[LDA] perovskite BaZrO3 with 1 Zn for Ba in 8 formula units, stress-free, space group P1, pseudocubic axes a ≤ b ≤ c (remark: the same calculation in r2SCAN+rVV10 missed its lab check; the cell is polar, so this may be a frozen ferroelectric's response): soft-mode frequency (E ∥ a) = 228 cm-1, soft-mode frequency along the b axis = 196 cm-1, soft TO mode frequency for E ∥ c = 206 cm-1, fraction of the a-axis ionic permittivity due to the soft mode = 0.20, proportion of the ionic dielectric response along b arising from the soft phonon = 0.17, relative weight of the soft mode in the phonon part of the permittivity (E ∥ c) = 0.12
[r2SCAN+rVV10] anatase TiO2 with 1 Nd for Ti and 1 F for O in 16 formula units, lowest arrangement found, stress-free, space group P1, the ideal anatase cell's axes a ≤ b (remark: this method missed its lab check; the cell is polar, so this may be a frozen ferroelectric's response): soft-mode frequency (E ∥ a) = 255 cm-1, soft-mode frequency along the b axis = 241 cm-1, soft TO mode frequency for E ∥ c = 315 cm-1, fraction of the a-axis ionic permittivity due to the soft mode = 0.53, proportion of the ionic dielectric response along b arising from the soft phonon = 0.31, relative weight of the soft mode in the phonon part of the permittivity (E ∥ c) = 0.15
[LDA] (111) superlattice composed of the perovskites SrTiO₃ and BaZrO₃, 2 and 2 cation planes in turn, stress-free, space group P1, pseudocubic axes a ≤ b ≤ c (remark: the same calculation in r2SCAN+rVV10 missed its lab check; functionals disagree on how polar it is; the cell is polar, so this may be a frozen ferroelectric's response; omits the quantum motion that keeps real SrTiO3 non-polar): soft-mode frequency (E ∥ a) = 62 cm-1, soft-mode frequency along the b axis = 62 cm-1, soft TO mode frequency for E ∥ c = 78 cm-1, fraction of the a-axis ionic permittivity due to the soft mode = 0.54, proportion of the ionic dielectric response along b arising from the soft phonon = 0.38, relative weight of the soft mode in the phonon part of the permittivity (E ∥ c) = 0.28
[r2SCAN+rVV10] halite-structure MgO with 2 Ga at Mg sites plus 1 Mg vacancy, 16 formula units per cell, lowest arrangement found, stress-free, space group I4/mmm, pseudocubic axes a ≤ b ≤ c (remark: this method missed its lab check): soft-mode frequency (E ∥ a) = 370 cm-1, soft-mode frequency along the b axis = 370 cm-1, soft TO mode frequency for E ∥ c = 164 cm-1, fraction of the a-axis ionic permittivity due to the soft mode = 0.18, proportion of the ionic dielectric response along b arising from the soft phonon = 0.18, relative weight of the soft mode in the phonon part of the permittivity (E ∥ c) = 0.33
[PBEsol] perovskite SrZrO3 with 1 Zn for Zr and 2 Nb for Zr in 8 formula units, lowest arrangement found, stress-free, space group P-1, pseudocubic axes a ≤ b ≤ c (remark: the same calculation in r2SCAN+rVV10 missed its lab check): soft-mode frequency (E ∥ a) = 153 cm-1, soft-mode frequency along the b axis = 82 cm-1, soft TO mode frequency for E ∥ c = 94 cm-1, fraction of the a-axis ionic permittivity due to the soft mode = 0.08, proportion of the ionic dielectric response along b arising from the soft phonon = 0.09, relative weight of the soft mode in the phonon part of the permittivity (E ∥ c) = 0.09
[PBEsol] rutile-type TiO₂ with 1 substitutional Sc on the Ti sublattice and 1 interstitial Li per 16-formula-unit cell, lowest arrangement found, stress-free, space group P1, the ideal rutile cell's axes a ≤ b (remark: the same calculation in r2SCAN+rVV10 missed its lab check; the rutile cell can't hold a distortion that may lower it; the cell is polar, so this may be a frozen ferroelectric's response; undoped rutile TiO2 comes out much too soft): soft-mode frequency (E ∥ a) = 57 cm-1, soft-mode frequency along the b axis = 57 cm-1, soft TO mode frequency for E ∥ c = 60 cm-1, fraction of the a-axis ionic permittivity due to the soft mode = 0.27, proportion of the ionic dielectric response along b arising from the soft phonon = 0.16, relative weight of the soft mode in the phonon part of the permittivity (E ∥ c) = 0.20
[r2SCAN+rVV10] perovskite BaTiO3 with 2 La for Ba and 2 Sc for Ti in 8 formula units, one quasi-random cell, stress-free, space group Cm, pseudocubic axes a ≤ b ≤ c (remark: this method missed its lab check; the cell is polar, so this may be a frozen ferroelectric's response): soft-mode frequency (E ∥ a) = 152 cm-1, soft-mode frequency along the b axis = 152 cm-1, soft TO mode frequency for E ∥ c = 71 cm-1, fraction of the a-axis ionic permittivity due to the soft mode = 0.13, proportion of the ionic dielectric response along b arising from the soft phonon = 0.13, relative weight of the soft mode in the phonon part of the permittivity (E ∥ c) = 0.26
[LDA] perovskite NaTaO3, (111) film at -2% biaxial strain, space group P21/c, pseudocubic axes a ≤ b ≤ c (remark: the same calculation in r2SCAN+rVV10 missed its lab check; r2SCAN+rVV10 missed a lab check of how strain shifts anatase's soft mode; the soft mode is very sensitive to the pseudopotentials): soft-mode frequency (E ∥ a) = 107 cm-1, soft-mode frequency along the b axis = 107 cm-1, soft TO mode frequency for E ∥ c = 107 cm-1, fraction of the a-axis ionic permittivity due to the soft mode = 0.11, proportion of the ionic dielectric response along b arising from the soft phonon = 0.39, relative weight of the soft mode in the phonon part of the permittivity (E ∥ c) = 0.39
[LDA] perovskite (PbTiO₃)_8 containing 1 substitutional Zr at Ti positions, stress-free, space group P4mm, pseudocubic axes a ≤ b ≤ c (remark: the same calculation in r2SCAN+rVV10 missed its lab check; functionals give different forms of the perovskite cell; the cell is polar, so this may be a frozen ferroelectric's response): soft-mode frequency (E ∥ a) = 63 cm-1, soft-mode frequency along the b axis = 63 cm-1, soft TO mode frequency for E ∥ c = 145 cm-1, fraction of the a-axis ionic permittivity due to the soft mode = 0.15, proportion of the ionic dielectric response along b arising from the soft phonon = 0.15, relative weight of the soft mode in the phonon part of the permittivity (E ∥ c) = 0.45
[PBEsol] anatase TiO₂ co-doped with 1 In and 1 Ta on Ti sites per 16 formula units, lowest arrangement found, stress-free, space group Pm, the ideal anatase cell's axes a ≤ b (remark: the same calculation in r2SCAN+rVV10 missed its lab check; functionals disagree on whether it's polar; the cell is polar, so this may be a frozen ferroelectric's response): soft-mode frequency (E ∥ a) = 81 cm-1, soft-mode frequency along the b axis = 78 cm-1, soft TO mode frequency for E ∥ c = 301 cm-1, fraction of the a-axis ionic permittivity due to the soft mode = 0.10, proportion of the ionic dielectric response along b arising from the soft phonon = 0.19, relative weight of the soft mode in the phonon part of the permittivity (E ∥ c) = 0.28
[LDA] perovskite polymorph of CaZrO₃, (001) film at +3% biaxial strain, space group Cc, pseudocubic axes a ≤ b (remark: the same calculation in r2SCAN+rVV10 missed its lab check; r2SCAN+rVV10 missed a lab check of how strain shifts anatase's soft mode): soft-mode frequency (E ∥ a) = 247 cm-1, soft-mode frequency along the b axis = 247 cm-1, fraction of the a-axis ionic permittivity due to the soft mode = 0.16, proportion of the ionic dielectric response along b arising from the soft phonon = 0.16
[PBEsol] anatase TiO₂ co-doped with 1 Ga and 1 V on Ti sites per 16 formula units, lowest arrangement found, stress-free, space group P1, the ideal anatase cell's axes a ≤ b (remark: the same calculation in r2SCAN+rVV10 missed its lab check; the cell is polar, so this may be a frozen ferroelectric's response): soft-mode frequency (E ∥ a) = 244 cm-1, soft-mode frequency along the b axis = 252 cm-1, soft TO mode frequency for E ∥ c = 312 cm-1, fraction of the a-axis ionic permittivity due to the soft mode = 0.50, proportion of the ionic dielectric response along b arising from the soft phonon = 0.35, relative weight of the soft mode in the phonon part of the permittivity (E ∥ c) = 0.10
[PBEsol] perovskite (BaZrO₃)_8 containing 1 substitutional C at Zr positions, stress-free, space group Cm, pseudocubic axes a ≤ b ≤ c (remark: the same calculation in r2SCAN+rVV10 missed its lab check; the cell is polar, so this may be a frozen ferroelectric's response): soft-mode frequency (E ∥ a) = 113 cm-1, soft-mode frequency along the b axis = 115 cm-1, soft TO mode frequency for E ∥ c = 115 cm-1, fraction of the a-axis ionic permittivity due to the soft mode = 0.21, proportion of the ionic dielectric response along b arising from the soft phonon = 0.10, relative weight of the soft mode in the phonon part of the permittivity (E ∥ c) = 0.10
[r2SCAN+rVV10] SrZrO₃ (perovskite, 8 f.u. cell, 1 Al in place of Zr, 1 F in place of O), lowest arrangement found, stress-free, space group P1, pseudocubic axes a ≤ b ≤ c (remark: this method missed its lab check; the cell is polar, so this may be a frozen ferroelectric's response): soft-mode frequency (E ∥ a) = 90 cm-1, soft-mode frequency along the b axis = 217 cm-1, soft TO mode frequency for E ∥ c = 208 cm-1, fraction of the a-axis ionic permittivity due to the soft mode = 0.08, proportion of the ionic dielectric response along b arising from the soft phonon = 0.10, relative weight of the soft mode in the phonon part of the permittivity (E ∥ c) = 0.09
[LDA] (110) superlattice composed of the perovskites BaTiO₃ and BaSnO₃, 1 and 1 cation planes in turn, stress-free, space group P4mm, pseudocubic axes a ≤ b (remark: the same calculation in r2SCAN+rVV10 missed its lab check): soft-mode frequency (E ∥ a) = 102 cm-1, soft-mode frequency along the b axis = 102 cm-1, soft TO mode frequency for E ∥ c = 141 cm-1, fraction of the a-axis ionic permittivity due to the soft mode = 0.19, proportion of the ionic dielectric response along b arising from the soft phonon = 0.19, relative weight of the soft mode in the phonon part of the permittivity (E ∥ c) = 0.30
[LDA] anatase TiO2 with 1 Y for Ti and 1 V for Ti in 16 formula units, lowest arrangement found, stress-free, space group P1, the ideal anatase cell's axes a ≤ b (remark: the same calculation in r2SCAN+rVV10 missed its lab check; the cell is polar, so this may be a frozen ferroelectric's response): soft-mode frequency (E ∥ a) = 258 cm-1, soft-mode frequency along the b axis = 36 cm-1, soft TO mode frequency for E ∥ c = 323 cm-1, fraction of the a-axis ionic permittivity due to the soft mode = 0.26, proportion of the ionic dielectric response along b arising from the soft phonon = 0.48, relative weight of the soft mode in the phonon part of the permittivity (E ∥ c) = 0.29